Calculated properties

anation of [Fe(H2O)6]³⁺ by C2H3O2⁻ in aqueous medium to yield [Fe(C2H3O2)(H2O)5]²⁺ and H2O, ligand, in any protonation state: acetate
functional: r²SCAN-D4/SMD//B3LYP-D4 with no outer waters
remark: the same calculation in ωB97M-V/SMD missed its lab check; the method's mean absolute error on like measurements is 8.8 log units
log₁₀ K_bind (25 °C): 17.9

interface between two C11b WSi2(110) slabs with an interlayer of 7.1 Cl atoms per nm², stacking from bottom to top, close-packed rows parallel
functional: PBEsol + SOC + Landauer transport
remark: the same calculation in r2SCAN missed its lab check on sharp joins of pure metals; an idealized interface; sensitive to the cell, as the crystal has few channels
resistance-area product: 11.8 fΩ m²
mean electron reflection probability: 61.0 %
areal Landauer conductance: 0.05182 ×10¹⁵ S/m²

(Mg, Ta) co-doped layered hexagonal AlN with 16.7% Mg and 8.33% Ta on the cation sites, layers held flat, in-plane lattice fixed to that of wurtzite (0001) at 0% biaxial strain, one Al36Mg8Ta4N48 special quasirandom structure
functional: DFT (PBEsol)
remark: the same calculation in HSE06 missed its lab check
theoretical energy band gap (counting any defect levels): 0.49 eV

the gas-phase dissociative ionization e⁻ + In(SiMe3)Cl2 → In(SiMe3)Cl⁺ (rearranged) + Cl + 2 e⁻
functional: ωB97M-V//ωB97X-D3(BJ)
remark: not checked against measurements
0 K thermochemical limit for the reaction: 8.91 eV

F adatom on the Al-terminated (110) surface of Al3Ta
functional: RPBE//rev-vdW-DF2
remark: the same calculation in rev-vdW-DF2 missed its lab check on binding energies
adsorption free energy in the harmonic approximation at 200 °C and 10 Pa: -4.10 eV
adsorption free energy in the harmonic approximation at 300 °C and 10 Pa: -3.90 eV
adsorption free energy in the harmonic approximation at 400 °C and 10 Pa: -3.69 eV

Te diffusion along the Σ5 (310)[001] symmetric tilt grain boundary in fcc Ag
functional: DFT (PBEsol)
remark: the same calculation in r2SCAN missed its lab check
relative stability of substitutional Te (energy above the lowest-energy Te state there): 0.00 eV
energy of the Te_Ag–V_Ag pair relative to the most stable Te state there: 0.33 eV
E(Te interstitial or interstitialcy) − E(most stable Te state there): 0.30 eV

gas-phase dissociation Co(MeCp)H⁺ (rearranged) → CoH⁺ + MeCp
functional: ωB97M-V//ωB97X-D3(BJ)
remark: not checked against measurements
ΔE_diss(0 K): 3.93 eV

zinc blende indium monophosphide (F-43m, #216), B_In, neutral charge state
functional: r²SCAN + T-matrix and Boltzmann transport
remark: this method missed its lab check
defect density required to reduce the lattice thermal conductivity by 10% at room temperature: 4.3e+18 cm^-3
defect density required to reduce the lattice thermal conductivity by 50% at room temperature: 5.7e+19 cm^-3

yttrium- and gadolinium-doped Pca2_1 HfO2 with the two dopants on 3.12% and 3.12% of the cation sites respectively and 1.56% of the O sites vacant for charge compensation, σ = 0, single SQS configuration, Hf30YGdO63
functional: DFT (PBEsol)
remark: not checked against measurements
polycrystalline bulk modulus in the Hill approximation: 211 GPa
Hill shear modulus, G_H: 103 GPa

solid InF3 (R-3c), etch reaction InF3(s) + HBr(g) → InF2Br(g) + HF(g)
functional: RPBE//r²SCAN+rVV10
remark: only r2SCAN+rVV10 has a lab check's verdict
overall reaction energy, normalised to the number of atoms removed: 1.12 eV

gaseous Ru(Me-amd), name: (N,N'-dimethylacetamidinato)ruthenium
functional: ωB97M-V//ωB97X-D3(BJ)
remark: a ground state's spin is unsure
GS spin multiplicity: 4

SiON wet-etch step in which H3PO4 cleaves the Si-O bond of the model cluster Si(NH2)2(OH)-OSiH3 in water, with 3 extra explicit water molecules and 1 M etchant, via an associative route
functional: ωB97M-V/C-PCM//B3LYP-D4
remark: this method missed its lab check; the change with temperature is unreliable; probably overstates the barrier, as another protonated group would leave first; a lower path may exist
log₁₀(k_TST/s⁻¹) per bond (80 °C, [etchant] = 1 M): 2.6
log₁₀(k_TST/s⁻¹) per bond (160 °C, [etchant] = 1 M): 4.5